[r2SCAN on HSE06 geometries] alpha-quartz SiO2, copper interstitial adjacent to a germanium atom occupying a silicon lattice site, charge 0, spin 1/2, about C1 symmetry, nucleus: O with 1 Si at 1.60 Å and 1 Ge at 1.77 Å, 3.44 Å from the atom with the most spin (remark: this charge is never the stable one; in a test radical the isotropic part was over 25% off the all-electron value): isotropic ¹⁷O hyperfine coupling a = -26.9 MHz, axial ¹⁷O hyperfine coupling b (A∥ = a + 2b) = -6.59 MHz
[harmonic transition-state theory on r2SCAN+rVV10//rev-vdW-DF2] reaction Al(CH3)(Cp)* → Al(Cp)* + CH3* on Al-terminated Ni2Al3(10-11) (remark: the same calculation in rev-vdW-DF2 missed its lab check on barriers; the barrier may be too low, as DFT didn't follow the whole path): log10 of the forward rate constant in s⁻¹ (200 °C) = 9.0, log10 of the forward rate constant in s⁻¹ (300 °C) = 10.0, log10 of the forward rate constant in s⁻¹ (400 °C) = 10.6, log10 of the backward rate constant in s⁻¹ (300 °C, per site at unit coverages) = 5.5
[PBEsol on HSE06 geometries] baddeleyite (ZrO2), strontium atom occupying a zirconium lattice site adjacent to a chlorine atom occupying an oxygen lattice site, charge -2, spin 1/2, on the O site with 3 Zr at a mean 2.09 Å, about C1 symmetry, nucleus: Zr with 6 O at 2.03 to 2.30 Å and 1 Cl at 2.49 Å, with the most spin (remark: not checked against measurements): quadrupole coupling eQVzz/h of ⁹¹Zr = 38.3 MHz
[DFT-HSE06] Hf on Se's site in free-standing monolayer 2H-MoSe2 (remark: such sites, shapes and spins missed their lab check): net spin moment (charge -1) = 1 μB, distance from the Hf atom to its nearest neighbour, Mo (charge -1) = 2.63 Å, Bader charge of the Hf atom (charge -1) = 1.34 e
[DFT-r2SCAN] amorphous In-Ga-Zn oxide (In:Ga:Zn = 3:2:1), In atom (bonded to 5 O; to 4 O without the defect; 3.13 Å from the defect) at an O vacancy with one H 2.8 Å away (charge -1; as H on metal; the missing O was bonded to 4 In; the metals nearest to the vacant site are In at 1.7 Å, In at 2.0 Å, In at 2.2 Å, In at 2.4 Å and Ga at 3.4 Å) (remark: such values missed their lab check, which had only other elements; a learned potential made the glass; it may ionize in a larger cell; metals trap two of the electrons, and in HSE06 such forms are almost never as stable as charge +1): quadrupole coupling C_Q of ¹¹⁵In = -354 MHz, field-gradient asymmetry η = 0.38
[r2SCAN+rVV10] a free-standing (111) film of 5 cation layers cut from non-polar orthorhombic (Pbcn) HfO2, indexed on a 4.9 × 5.7 × 5.2 Å cell, at +1.5% biaxial strain, bare (remark: not checked against measurements; it may have no barrier to the lower form; only metastable): surface stress along the cell's 7.25 Å edge (positive if tensile) = 1.09 N/m, surface stress perpendicular to the cell's 7.25 Å edge (positive if tensile) = 1.10 N/m, magnitude of the shear surface stress along the cell's 7.25 Å edge = 0.61 N/m
[HISS] β-Ga2O3 [C2/m], Os on Ga's site, on the Ga site with 6 O neighbours at a mean 2.00 Å, net spin 2 μB at charge +1 and 1 μB at charge 0 (remark: such values missed their lab check): vertical emission energy if radiative (electron capture at charge +1) = 0.56 eV, vertical photoionization energy (electron release from charge 0) = 2.34 eV
[DFT-PBEsol] otherwise H-terminated Si(001)-2×1, band of the Ge-B stretch of BH2 bonded to Ge and Si (mixed with the Si-B stretch of BH2 bonded to Ge and Si; one mode per cell) at the reacting site after the step B2H6(g) → BH3* + BH3(g) (at the two atoms of one dimer (bare Si and bare Ge)), cell area 2.4 nm² (remark: the product may have lower forms): mean length of the stretching bonds = 2.110 Å
[HSE06 ΔSCF on r2SCAN+rVV10 geometries] hydroxyl-covered (0001) face of alpha-Al2O3 bearing 15.3 bridged OH groups per square nanometre, Ga atom (in Cl5Ga2; bonded to 3 Cl, and to O of the surface) of the adsorbed product of the step O-H* + Ga2Cl6 → O-Ga2Cl5* + HCl, coverage 0.73 × 10¹⁴ cm⁻² (remark: its lab check passed, but had no case like this; its calibration, in a metal, may not carry over; the product may have lower forms): core-level Ga 2p3/2 binding energy (from the vacuum level of the adsorbate-free surface, calibrated to one measured line) = 1122.28 eV
[DFT-r2SCAN] amorphous Ga-Zn oxide (Ga:Zn = 1:5), O atom (neighbours Zn at 1.96 Å (which has 3 O), Zn at 1.99 Å (4 O), Zn at 2.00 Å (4 O), Zn at 2.01 Å (4 O); 2.19 Å from the defect) at an O vacancy holding one H (charge 0; as H on metal; the missing O was bonded to 4 Zn; nearest metals Zn at 1.8 Å, Zn at 1.9 Å, Zn at 2.1 Å, Zn at 2.4 Å and Zn at 3.6 Å) (remark: a learned potential made the glass; this form is never the stable one in HSE06): net s spin on the atom (in its PAW sphere) = 0.008 electrons, net p spin on the atom (in its PAW sphere) = 0.058 electrons
[DFT-HSE06] HfZrO4 [Pc], vacancy on the oxygen sublattice adjacent to a scandium atom occupying a hafnium lattice site, 2Hf+1Zr-coordinated O site (mean 2.11 Å), net spin polarization 0 μB in the +1 charge state and 1 μB in the 0 charge state: transition level above valence band (+1/0) = 4.09 eV, transition level below conduction band (+1/0) = 1.53 eV
[DFT-r2SCAN] Ti [P6_3/mmc], La substituting for Ti at the unstable stacking fault for 1/3[-12-10] slip on (10-10) (remark: this method probably overstates the magnetism): distance from La to its nearest atom (on the site nearest the fault plane) = 2.685 Å, distance from La to its nearest atom (far from the fault) = 2.998 Å